Computed values

At the DFT-PBEsol level, the (0001) surface plane of trigonal CoNi2 (P-3m1, no. 164) (6.0 Å thick layer) shows a surface energy σ of 2.19 J m-2.
At the DFT-PBEsol level, the (010) surface plane of monoclinic Au3InAl (P21/m, no. 11) (6.4 Å thick layer) shows a surface energy σ of 0.93 J m-2.
According to DFT-r2SCAN, the (11-20) surface plane of rhombohedral CoPdSi4 (R-3m, no. 166) (7.7 Å thick layer) has a surface energy σ of 1.40 J m-2.
According to BEEF-vdW, the (100) surface plane of orthorhombic LaFeSi2 (Cmcm, no. 63) (8.2 Å thick layer) (remark: doubtful: it includes the strain energy of another functional's geometry) has a surface energy σ of 1.63 J m-2.
At the PET-OMAD-S (machine-learned potential) level, the (11-20) surface plane of trigonal Zn2Al3 (P-3m1, no. 164) (9.8 Å thick layer) shows a surface energy σ of 0.99 J m-2.
At the r²SCAN+rVV10 level, the (100) surface plane of tetragonal BaSrCa2Sb2O (I4mm, no. 107) (9.6 Å thick layer) shows a surface energy σ of 1.01 J m-2.
At the DFT-PBEsol level, the (11-20) surface plane of trigonal MgAu2AgAl2 (P-3m1, no. 164) (9.0 Å thick layer) shows a surface energy σ of 1.05 J m-2.
At the DFT-HSE06 level, the (100) surface plane of tetragonal NbAsO5 (P4/n, no. 85) (16.5 Å thick layer) shows a surface energy σ of 1.12 J m-2.
At the DFT-HSE06 level, the (100) surface plane of triclinic BaSiTe3 (P-1, no. 2) (11.3 Å thick layer) (remark: doubtful: it includes the strain energy of another functional's geometry) shows a surface energy σ of 0.08 J m-2.
According to DFT-HSE06, the (10-10) surface of La6In2Sb (P-62m) (22.6 Å film) (remark: doubtful: it includes the strain energy of another functional's geometry) has a surface energy σ of 0.91 J m-2.
At the DFT-HSE06 level, the (11-20) surface of Hf2TaC2N (P3m1) (8.0 Å film) (remark: doubtful: it includes the strain energy of another functional's geometry) shows a surface energy σ of 3.39 J m-2.
At the DFT-PBEsol level, the (11-20) surface plane of rhombohedral CsTlO2 (R-3m, no. 166) (7.1 Å thick layer) shows a surface energy σ of 0.29 J m-2.
At the DFT-r2SCAN level, the (11-20) surface plane of hexagonal Ru2Co (P-6m2, no. 187) (7.9 Å thick layer) shows a surface energy σ of 2.87 J m-2.
According to PET-OMat-S (machine-learned potential), the (110) surface of Co2NiB (I-4) (11.8 Å film) (remark: doubtful: the cells may differ in a second way, such as a distortion that only some of them made, so their differences needn't come from the stated change) has a surface energy σ of 2.21 J m-2.
At the mBEEF level, the (001) surface plane of orthorhombic SrCa2Ir (Cmcm, no. 63) (13.8 Å thick layer) (remark: doubtful: it includes the strain energy of another functional's geometry) shows a surface energy σ of 0.45 J m-2.
At the DFT-HSE06 level, the (100) surface plane of tetragonal Cd5Se4Te (I-4, no. 82) (4.9 Å thick layer) shows a surface energy σ of 0.47 J m-2.